K2HgAs (10-10) surface (space group P63/mmc), 4.5 Å film by PET-MAD-S 1.6 (machine-learned potential) → surface energy 0.18 J/m²
marcasite-type ruthenium diantimonide (010) surface, 16.7 Å film by LAK (remark: doubtful: it includes the strain energy of another functional's geometry) → surface energy 0.91 J/m²
ZrMoP2 (11-20) surface (space group P-6m2), 8.2 Å film by PET-OMAD-S (machine-learned potential) → surface energy 2.19 J/m²
InAlS3 (10-10) surface (space group R-3), 3.7 Å film by DFT-PBE → surface energy 0.11 J/m²
MoAs2 (molybdenum diarsenide) (space group C2/m), (100) surface plane, 4.0 Å film by DFT-PBE (remark: doubtful: it includes the strain energy of another functional's geometry) → surface energy 1.13 J/m²
InGaAlAs3 (100) surface (space group Imm2), 10.3 Å film by MACE-MPA-0 (machine-learned potential) → surface energy 0.54 J/m²
TiMoAl6 (010) surface (space group C2/m), 9.5 Å film by DFT-PBE → surface energy 1.81 J/m²
InBi (indium bismuthide) (space group P4/nmm), (100) surface plane, 7.3 Å film by DFT-PBEsol → surface energy 0.47 J/m²
rock-salt lead(II) sulfide (001) surface, 8.9 Å film by TPSS (remark: doubtful: it includes the strain energy of another functional's geometry) → surface energy 0.23 J/m²
WMo2 (10-10) surface (space group P-3m1), 11.5 Å film by DFT-r2SCAN (remark: doubtful: it includes the strain energy of another functional's geometry) → surface energy 3.25 J/m²
ZrAlC2 (space group P4/mmm), (110) surface, 9.1 Å film by MACE-MPA-0 (machine-learned potential) → surface energy 1.24 J/m²
NbAl5 (10-10) surface (space group P6322), 4.3 Å film by MACE-MPA-0 (machine-learned potential) → surface energy 1.80 J/m²